Calculated properties

wurtzite AlN with Hf on 4.17% of the cation sites and C on 4.17% of the anion sites, stress-free, one quasi-random Al46Hf2C2N46 cell, single domain | DFT (PBEsol) (remark: not checked against measurements) | stiffness tensor element c11: 364 GPa | stiffness tensor element c12: 142 GPa | stiffness tensor element c13: 109 GPa | stiffness tensor element c33: 324 GPa | stiffness tensor element c44: 111 GPa
monoclinic ZrO2 in P2_1/c, chlorine-hydrogen pair (Cl(O)–H(i)), defect charge +2, O site with CN = 3, C1 point symmetry | HSE06 at r2SCAN's lattice | H–O bond length at the defect: 0.971 angstrom | H···O distance from the defect H atom to the nearest acceptor it points toward: 1.939 angstrom
amorphous InGaZnO_x (In/Ga/Zn molar ratio 5/1/3), O atom (bonded to 1 Ga and 2 Zn at 1.83 to 1.93 Å), undefected host, quenched structure no. 3 | r2SCAN with semicore states (remark: such values missed their lab check; a learned potential made the glass) | C_Q (e²qQ/h) of ¹⁷O: 4.34 MHz
Cu guest atoms at the symmetric (20-21)[1-210] tilt boundary of hcp Ru, taking the place of ruthenium atoms, 4.18 solute atoms per square nanometre | r2SCAN meta-GGA | minimum Cu-Ru distance: 2.66 angstrom | closest Cu-Cu approach: 2.70 angstrom | QTAIM (Bader) atomic charge of the Cu solute: 0.08 e | increase in normal expansion over the pure, solute-free grain boundary: -0.01 angstrom